First-principles data

We ran r2SCAN+rVV10 on RbMnUTe3 [P21/m] and found that its mean energy of the filled uranium 5f states measured from the valence band edge is -0.72 eV, its 5s orbital population per Te atom (occupied states) is 1.7, its mean energy of the filled tellurium 5s states measured from the valence band edge is -11.55 eV, its 5p orbital population per Te atom (occupied states) is 4.7 and its mean energy of the filled tellurium 5p states measured from the valence band edge is -3.11 eV. When RhAcSbO6 [P-31c] is calculated with DFT (r2SCAN), the mean energy of the filled antimony 5s states measured from the valence band edge is -8.34 eV, the mean energy of the filled antimony 5p states measured from the valence band edge is -5.35 eV and the mean energy of the filled oxygen 2p states measured from the valence band edge is -3.32 eV. When Sr5As3 [P6_3/mcm] is calculated with r2SCAN+rVV10, the mean energy of the filled arsenic 4s states measured from the valence band edge is -10.04 eV and the mean energy of the filled arsenic 4p states measured from the valence band edge is -2.00 eV. We ran r2SCAN+U+rVV10 on PuCu3Cs2Cl12 [C2/m] and found that its mean energy of the filled plutonium 5f states measured from the valence band edge is -1.09 eV, its 3p orbital population per Cl atom (occupied states) is 5.5 and its mean energy of the filled chlorine 3p states measured from the valence band edge is -1.96 eV. We ran r2SCAN+rVV10 on NpHBr2 [P6_3/mmc] and found that its mean energy of the filled neptunium 5f states measured from the valence band edge is -0.20 eV and its mean energy of the filled hydrogen 1s states measured from the valence band edge is -3.50 eV.